When Gd2Ge2O7 (space group C2/m, No. 12) is calculated with DFT-PBEsol, the calculated widest gap near the Fermi level is 3.523 eV and the calculated gap between filled and empty levels is 3.523 eV.
We ran r²SCAN+rVV10 on FePdSb4 (space group P21/c, No. 14) and found that its density of states within about 0.4 eV of the Fermi level is 0.573 states/eV per atom.
We ran SOGGA on neutral iron on the strontium site in LiSr2Fe2N3 (space group C2/c, No. 15) (32-atom supercell) and found that its density of states within about 0.4 eV of the Fermi level is 0.403 states/eV per atom, its spin polarisation near the Fermi level is -9.37 %, its net spin moment of the cell is 2.41 μB and its largest spin moment on one atom is 2.341 μB.
We ran MACE-MPA-0+D3(BJ) (machine-learned potential) on Ba2MgBi2 (space group Cmc21, No. 36) and found that its energy of formation is -0.80 eV per atom.
We ran HSEsol on a (11-20) slab of Cd3Hg2Se5 (space group R3m, No. 160) (6.5 Å slab) and found that its electron affinity is 4.18 eV.
We ran HISS on an aluminum-on-silicon substitution (6-fold site) in ZrNi6Si4 (space group P-6m2, No. 187) (1 of 12 replaced) and found that its density of states within about 0.4 eV of the Fermi level is 0.340 states/eV per atom.
We ran DFT-PBEsol on a manganese-on-scandium substitution in Sc2Ru3Ni (space group R-3m, No. 166) (1 of 8 replaced) and found that its substitution energy is 2.22 eV.
When a neutral palladium-site vacancy in Y3RhPd2InSn2 (space group Cm, No. 8) (27-atom supercell) is calculated with DFT-HSE06, the density of states within about 0.4 eV of the Fermi level is 0.413 states/eV per atom.
When a (110) slab of rock-salt ZnO (4.5 Å slab) is calculated with HSE03, the electron affinity is 5.28 eV. Experiment gives ZnO (P63mc) an electron affinity of 4.35 eV (approximate).
When a zinc-on-cobalt substitution in Sc4IrCo2 (space group R-3m, No. 166) (1 of 8 replaced) is calculated with rVV10, the density of states within about 0.4 eV of the Fermi level is 0.598 states/eV per atom.
We ran DFT-r2SCAN on K2AsOF5 (space group I4mm, No. 107) and found that its mean electron mass is 0.82 electron masses.
When Cu2CrS4 (space group P-42m, No. 111) is calculated with rVV10, the lowest optical phonon at the zone centre (negative if imaginary) is 89.93 cm⁻¹.